Relaxed structures from a DFT study of CoCp2 adsorbed on α-cristobalite SiO2(101) with 2.4 OSiMe3 and 2.4 OH per nm²

They can include metastable forms and reference structures, such as a clean host or a free molecule. Learned potentials proposed many of the starting structures, and made any amorphous part.

A slab (C22CoH58O64Si36, net moment 1 μB), relaxed in r2SCAN+rVV10 with the first 40 atoms held:
181
Lattice="12.8567 0 0 -2.0524 12.6918 0 0 0 33" pbc="T T F"
H 7.08 2.814 5
H 3.353 5.987 5
H -0.375 9.16 5
H 8.755 12.333 5
H 1.73 0.184 5.474
H 10.859 3.357 5.474
H 7.132 6.53 5.474
H 3.405 9.703 5.474
O 5.86 1.102 6.332
O 2.133 4.275 6.332
O 11.262 7.448 6.332
O 7.535 10.621 6.332
Si 6.589 2.542 6.355
Si 2.862 5.715 6.355
Si -0.866 8.888 6.355
Si 8.264 12.061 6.355
Si 2.254 0.294 6.843
O 9.267 0.518 6.773
Si 11.383 3.467 6.843
O 5.539 3.691 6.773
Si 7.656 6.64 6.843
O 1.812 6.864 6.773
Si 3.929 9.813 6.843
O 10.941 10.037 6.773
O 0 2.816 6.898
O 9.129 5.989 6.898
O 5.402 9.162 6.898
O 1.675 12.335 6.898
Si 5.232 0.017 7.345
O 2.383 1.84 7.29
Si 1.505 3.19 7.345
O 11.512 5.013 7.29
Si 10.634 6.363 7.345
O 7.785 8.186 7.29
Si 6.907 9.536 7.345
O 4.058 11.358 7.29
O 7.806 2.577 7.414
O 4.078 5.75 7.414
O 0.351 8.923 7.414
O 9.48 12.096 7.414
Si 9.103 1.723 7.834
Si 5.376 4.891 7.849
Si 1.649 8.069 7.84
O 10.411 2.671 7.866
O 6.681 5.845 7.866
O 2.957 9.016 7.866
Si 10.778 11.235 7.853
O -0.774 12.19 7.865
O 5.284 0.631 8.837
O 1.527 3.803 8.848
O 10.677 7.002 8.826
O 6.932 10.146 8.851
O 8.875 1.124 9.308
O 5.182 4.295 9.337
O 1.428 7.486 9.324
O 10.585 10.642 9.344
O 9.575 5.08 10.207
O 2.111 11.417 10.248
Si 4.833 0.196 10.323
O 0.473 1.891 10.286
Si 10.228 6.558 10.309
O 5.849 8.241 10.275
Si 6.498 9.72 10.349
Si 1.108 3.375 10.351
O 11.085 0.575 10.652
Si 9.592 1.172 10.749
O 3.616 6.93 10.692
O 7.358 3.762 10.761
Si 5.85 4.33 10.81
Si 2.122 7.527 10.779
O -0.116 10.102 10.793
Si -1.625 10.675 10.828
O 3.727 1.237 10.866
O 9.121 7.586 10.87
O 5.396 10.743 10.948
O 0.001 4.388 10.956
O 6.096 0.244 11.324
Si 12.541 0.888 11.285
O 9.689 2.685 11.317
O 2.387 3.433 11.335
Si 8.865 4.074 11.261
O 11.504 6.599 11.291
Si 5.088 7.232 11.287
Si 1.383 10.428 11.309
O 5.906 5.843 11.389
O 2.199 9.032 11.376
O 7.757 9.76 11.357
O -1.558 12.189 11.402
O 8.714 0.267 11.741
Si 3.62 2.519 11.846
O 4.971 3.405 11.795
O 1.249 6.602 11.761
O 10.337 9.756 11.807
Si -0.11 5.733 11.851
Si 8.996 8.856 11.871
Si 5.309 12.082 11.858
O 12.442 1.501 12.784
O 8.929 4.682 12.762
O 5.033 7.827 12.796
O 1.421 11.06 12.804
H 12.055 2.374 12.895
H 8.473 5.509 12.942
H 4.686 8.715 12.927
H 1.088 11.954 12.93
O 3.372 1.976 13.339
O -0.336 5.374 13.402
O 8.755 8.312 13.356
O 5.143 11.721 13.415
H -0.035 8.472 13.473
H 7.624 2.178 13.632
H 11.134 8.17 13.891
H 5.957 1.729 13.991
H 9.916 0.416 14.209
H 6.799 6.073 14.296
C -0.7 8.098 14.257
H 6.546 9.981 14.28
C 6.977 1.709 14.379
H 0.915 3.57 14.421
H 3.898 4.885 14.382
H 2.205 6.858 14.472
Si -0.196 6.373 14.735
Si 5.492 12.665 14.753
Si 3.142 2.559 14.881
H 5.236 3.858 14.893
Si 8.077 8.118 14.858
H 0.778 1.925 15.04
H 8.349 5.615 15.044
C 9.379 0.029 15.078
C 1.329 2.862 15.14
C 4.186 4.09 15.076
C 7.539 6.346 15.055
H 5.678 8.656 15.056
H -0.599 8.777 15.108
C 6.605 9.227 15.065
H 7.017 2.334 15.275
C 1.578 6.467 15.278
H 7.752 11.751 15.334
H 1.983 5.504 15.585
H 10.552 5.536 15.723
H 3.253 0.278 15.831
H 9.576 0.708 15.913
H 3.527 11.71 15.9
C 11.595 5.588 16.042
H 7.034 6.26 16.021
H 9.7 9.593 16
H 6.666 9.738 16.027
H 4.77 1.14 16.101
C 3.688 1.25 16.078
H 1.15 3.252 16.146
H 4.101 4.488 16.092
H 1.672 7.144 16.131
H 11.932 4.565 16.227
H 10.197 7.908 16.173
C 9.336 8.574 16.152
C 4.564 11.91 16.178
H 4.316 6.719 16.276
H 5.01 10.964 16.486
H 3.136 9.043 16.931
H 11.634 6.129 16.991
H 4.559 12.575 17.046
H 3.357 1.509 17.087
H 8.855 8.536 17.134
C 4.515 7.305 17.158
C 3.877 8.521 17.517
H 1.759 5.057 17.951
C 5.364 6.952 18.238
H 5.953 6.05 18.314
H 0.702 7.467 18.52
C 1.95 5.643 18.836
C 4.446 8.995 18.752
Co 3.456 7.143 18.984
C 1.414 6.926 19.125
C 5.358 8.026 19.201
H 4.17 9.905 19.263
H 3.527 4.479 19.898
C 2.897 5.355 19.85
H 5.915 8.047 20.124
C 1.921 7.361 20.401
C 2.839 6.396 20.845
H 1.675 8.289 20.893
H 3.433 6.44 21.745

A slab (C22CoH58O64Si36, net moment 1 μB), relaxed in r2SCAN+rVV10 with the first 40 atoms held:
181
Lattice="12.8567 0 0 -2.0524 12.6918 0 0 0 33" pbc="T T F"
H 7.08 2.814 5
H 3.353 5.987 5
H -0.375 9.16 5
H 8.755 12.333 5
H 1.73 0.184 5.474
H 10.859 3.357 5.474
H 7.132 6.53 5.474
H 3.405 9.703 5.474
O 5.86 1.102 6.332
O 2.133 4.275 6.332
O 11.262 7.448 6.332
O 7.535 10.621 6.332
Si 6.589 2.542 6.355
Si 2.862 5.715 6.355
Si -0.866 8.888 6.355
Si 8.264 12.061 6.355
Si 2.254 0.294 6.843
O 9.267 0.518 6.773
Si 11.383 3.467 6.843
O 5.539 3.691 6.773
Si 7.656 6.64 6.843
O 1.812 6.864 6.773
Si 3.929 9.813 6.843
O 10.941 10.037 6.773
O 0 2.816 6.898
O 9.129 5.989 6.898
O 5.402 9.162 6.898
O 1.675 12.335 6.898
Si 5.232 0.017 7.345
O 2.383 1.84 7.29
Si 1.505 3.19 7.345
O 11.512 5.013 7.29
Si 10.634 6.363 7.345
O 7.785 8.186 7.29
Si 6.907 9.536 7.345
O 4.058 11.358 7.29
O 7.806 2.577 7.414
O 4.078 5.75 7.414
O 0.351 8.923 7.414
O 9.48 12.096 7.414
Si 9.104 1.723 7.833
Si 5.377 4.892 7.847
Si 1.647 8.069 7.839
O 10.411 2.672 7.866
O 6.681 5.846 7.866
O 2.957 9.014 7.866
Si 10.777 11.234 7.856
O -0.774 12.189 7.865
O 5.279 0.631 8.836
O 1.542 3.8 8.848
O 10.671 6.999 8.83
O 6.931 10.153 8.848
O 8.881 1.122 9.306
O 5.189 4.298 9.336
O 1.406 7.494 9.324
O 10.584 10.642 9.348
O 9.567 5.087 10.216
O 5.826 8.251 10.246
Si 4.813 0.201 10.317
O 0.457 1.896 10.276
Si 1.102 3.376 10.344
Si 10.223 6.563 10.318
Si 6.481 9.726 10.342
O 2.079 11.427 10.252
O 11.08 0.57 10.675
O 3.592 6.935 10.671
Si 9.589 1.172 10.751
O 3.713 1.254 10.847
O 7.352 3.787 10.801
Si 5.841 4.349 10.814
Si 2.1 7.536 10.777
O -0.134 10.09 10.819
Si -1.639 10.678 10.839
O -0.003 4.407 10.917
O 9.12 7.595 10.887
O 5.377 10.75 10.938
O 6.073 0.248 11.32
Si 12.541 0.895 11.292
O 9.687 2.688 11.31
Si 8.87 4.08 11.277
O 11.495 6.6 11.306
Si 5.058 7.254 11.264
Si 1.366 10.433 11.319
O 2.364 3.431 11.352
O 5.882 5.869 11.382
O 2.193 9.041 11.376
O 7.731 9.755 11.36
O -1.556 12.196 11.402
O 8.694 0.273 11.731
Si 3.612 2.524 11.841
O 4.954 3.425 11.789
Si -0.113 5.729 11.846
O 1.235 6.617 11.771
O 10.31 9.777 11.823
Si 5.29 12.088 11.849
Si 8.975 8.865 11.885
O 12.471 1.513 12.787
O 8.97 4.677 12.78
O 4.989 7.884 12.761
O 1.413 11.063 12.814
H 12.106 2.395 12.91
H 4.503 8.707 12.874
H 1.157 11.984 12.932
H 8.42 5.432 13.009
O 3.396 1.964 13.334
O -0.315 5.309 13.382
O 8.727 8.343 13.38
O 5.123 11.748 13.411
H 7.52 2.217 13.482
H -0.255 8.364 13.586
H 6.566 6.136 13.72
H 10.932 7.901 13.907
H 5.899 1.748 13.99
H 3.815 4.955 14.197
H 6.221 9.74 14.234
H 9.831 1.029 14.288
C 6.946 1.765 14.296
C -0.923 7.921 14.332
H 1.011 3.662 14.35
H 7.905 11.979 14.462
Si 7.596 0.062 14.687
H 5.225 4.016 14.683
C 7.066 6.33 14.668
H 2.075 6.899 14.672
C 9.451 0.172 14.85
Si 3.187 2.638 14.846
Si -0.3 6.228 14.779
Si 7.906 7.992 14.781
C 4.177 4.213 14.914
H 7.744 5.505 14.903
H 0.8 2.025 14.96
H -0.801 12.362 15.036
C 1.377 2.941 15.081
C 6.691 9.345 15.133
H 10.215 10.437 15.1
H 7.043 2.427 15.161
H -0.936 8.598 15.188
H 6.278 6.307 15.426
C 1.43 6.446 15.431
H 10.512 5.073 15.547
H 7.188 10.174 15.641
H 1.894 5.519 15.758
H 5.899 8.976 15.79
C -1.502 12.191 15.839
H 9.765 0.295 15.89
H 4.13 4.668 15.906
C 10.373 11.182 15.865
H 3.372 0.424 15.952
C 11.509 5.243 15.962
H 3.681 11.793 15.993
H 4.886 1.325 16.089
C 3.801 1.417 16.107
H 1.179 3.338 16.08
H 11.965 4.262 16.107
H 9.738 7 16.116
C 9.086 7.865 16.212
C 4.724 12.042 16.201
H 1.403 7.126 16.288
H 1.054 9.652 16.304
H 9.712 8.743 16.359
H 5.223 11.135 16.54
H 11.404 5.71 16.944
H 6.794 0.068 17.025
C 0.428 0.286 17.043
H 3.513 1.742 17.111
H 8.491 7.724 17.121
C 9.715 11.272 17.13
H 1.045 1.13 17.306
C 0.574 9.816 17.257
H -0.92 8.168 17.401
H 8.937 10.613 17.487
Co -1.137 11.01 17.511
C -0.458 9.046 17.825
C 10.189 12.437 17.816
H 1.556 11.7 17.975
C 0.828 10.92 18.144
H 11.924 0.081 18.79
C -0.847 9.675 19.059
C 0.009 10.78 19.294
H 11.224 9.329 19.714
H -0.037 11.457 20.132

A slab (C22CoH58O64Si36, net moment 1 μB), relaxed in r2SCAN+rVV10 with the first 40 atoms held:
181
Lattice="12.8567 0 0 -2.0524 12.6918 0 0 0 33" pbc="T T F"
H 7.08 2.814 5
H 3.353 5.987 5
H -0.375 9.16 5
H 8.755 12.333 5
H 1.73 0.184 5.474
H 10.859 3.357 5.474
H 7.132 6.53 5.474
H 3.405 9.703 5.474
O 5.86 1.102 6.332
O 2.133 4.275 6.332
O 11.262 7.448 6.332
O 7.535 10.621 6.332
Si 6.589 2.542 6.355
Si 2.862 5.715 6.355
Si -0.866 8.888 6.355
Si 8.264 12.061 6.355
Si 2.254 0.294 6.843
O 9.267 0.518 6.773
Si 11.383 3.467 6.843
O 5.539 3.691 6.773
Si 7.656 6.64 6.843
O 1.812 6.864 6.773
Si 3.929 9.813 6.843
O 10.941 10.037 6.773
O 0 2.816 6.898
O 9.129 5.989 6.898
O 5.402 9.162 6.898
O 1.675 12.335 6.898
Si 5.232 0.017 7.345
O 2.383 1.84 7.29
Si 1.505 3.19 7.345
O 11.512 5.013 7.29
Si 10.634 6.363 7.345
O 7.785 8.186 7.29
Si 6.907 9.536 7.345
O 4.058 11.358 7.29
O 7.806 2.577 7.414
O 4.078 5.75 7.414
O 0.351 8.923 7.414
O 9.48 12.096 7.414
Si 9.104 1.723 7.834
Si 5.377 4.892 7.844
Si 1.649 8.068 7.841
O 10.411 2.672 7.866
O 6.682 5.845 7.866
O 2.957 9.015 7.865
Si 10.778 11.234 7.854
O -0.774 12.19 7.865
O 5.279 0.632 8.838
O 10.676 7.004 8.827
O 6.921 10.148 8.849
O 1.529 3.797 8.852
O 8.888 1.122 9.309
O 5.181 4.293 9.328
O 1.435 7.483 9.326
O 10.589 10.638 9.344
O 9.661 5.04 10.208
O 2.168 11.362 10.223
Si 4.864 0.151 10.321
O 0.534 1.856 10.296
Si 10.282 6.53 10.317
O 5.918 8.193 10.27
Si 6.531 9.687 10.349
Si 1.157 3.345 10.361
O 11.121 0.583 10.632
O 3.654 6.933 10.649
Si 9.618 1.149 10.744
O 7.404 3.773 10.686
Si 5.884 4.302 10.782
Si 2.152 7.505 10.771
O -0.089 10.096 10.758
Si -1.603 10.653 10.822
O 3.745 1.149 10.918
O 9.166 7.521 10.932
O 0.053 4.333 11.011
O 5.421 10.672 10.998
Si 8.895 4.057 11.244
O 6.15 0.205 11.292
Si 12.573 0.869 11.287
O 9.686 2.652 11.345
O 2.464 3.398 11.309
O 11.584 6.577 11.262
Si 5.119 7.203 11.273
O 7.82 9.742 11.312
Si 1.408 10.402 11.291
O 5.91 5.8 11.401
O 2.21 9.001 11.391
O -1.548 12.159 11.416
O 8.766 0.201 11.719
O 5.053 3.317 11.746
Si 3.678 2.472 11.845
O 1.32 6.548 11.757
O 10.384 9.712 11.801
Si -0.055 5.705 11.868
Si 9.03 8.832 11.877
Si 5.346 12.044 11.86
O 8.909 4.679 12.74
O 12.467 1.481 12.786
O 5.05 7.81 12.777
O 1.436 11.062 12.774
H 12.093 2.361 12.892
H 8.469 5.522 12.885
H 4.661 8.683 12.893
H 1.049 11.937 12.885
O 3.448 2.002 13.367
O -0.303 5.386 13.423
O 8.733 8.35 13.372
H 0.021 8.474 13.443
O 5.168 11.74 13.43
H 7.839 2.182 13.551
H 3.787 5.069 13.847
H 11.184 8.188 13.845
H 6.148 1.838 13.918
H 10.031 0.278 14.151
C -0.656 8.12 14.227
C 7.166 1.774 14.308
H 6.385 9.88 14.325
H 0.921 3.582 14.407
H 5.227 4.201 14.383
H 6.866 6.067 14.39
C 4.188 4.428 14.636
H 2.252 6.83 14.578
Si 7.636 0.019 14.729
Si -0.179 6.404 14.749
Si 3.26 2.821 14.81
Si 8.091 8.147 14.885
H 8.467 5.654 15.04
C 7.422 12.644 15.033
H 0.998 1.947 15.062
C 1.435 2.947 15.13
C 7.636 6.356 15.112
H -0.558 8.816 15.065
C 6.541 9.153 15.121
H 7.238 2.428 15.182
H 5.663 8.506 15.155
H 7.774 11.648 15.304
C 1.575 6.466 15.355
H 4.188 5.008 15.561
H 1.435 11.37 15.623
H 1.938 5.501 15.7
H 10.536 5.618 15.717
H 9.734 0.63 15.852
H 9.662 9.736 15.936
C 11.574 5.662 16.049
H 3.562 12.126 16.045
H 5.075 1.688 16.08
H 1.233 3.336 16.131
H 7.191 6.234 16.104
H 10.251 8.092 16.146
C 9.352 8.706 16.133
H 6.599 9.699 16.065
C 4.003 1.842 16.199
H 1.622 7.165 16.191
C 4.64 12.062 16.195
H 3.525 0.87 16.333
H 11.894 4.642 16.272
C 0.946 10.761 16.366
H 4.885 11.016 16.385
H -1.054 11.708 16.601
H 2.54 9.298 16.919
C -0.356 10.93 16.875
H 11.612 6.239 16.976
H 3.853 2.402 17.128
H 8.91 8.677 17.134
C 1.53 9.655 17.057
H 4.886 12.633 17.094
C -0.614 9.867 17.817
C 0.529 9.044 17.881
H 4.902 0.481 18.383
H -1.532 9.728 18.366
H 0.666 8.184 18.518
Co 0.976 11.018 18.481
H 2.35 1.023 19.035
C 2.23 12.613 19.063
C 2.945 0.198 19.397
H 3.539 10.882 19.614
C 2.586 11.381 19.707
C 0.436 11.857 20.295
C 1.507 10.97 20.542
H -0.554 11.792 20.721
H 1.476 10.082 21.153
